When the adsorbed product of the step O-MoCl4* + H2O2 → O-MoCl3(OOH)* + HCl (earlier: MoCl5 binds at O-H and loses Cl as HCl) on α-cristobalite SiO2 (101) with silanol number α_OH = 4.9 nm⁻² (single silanols) (coverage 0.61 per nm²) is calculated with r2SCAN on r2SCAN+rVV10 geometries (remark: the product may have lower forms), the shift of the vacuum level by the adsorbate (relative to the adsorbate-free surface) is 0.24 eV.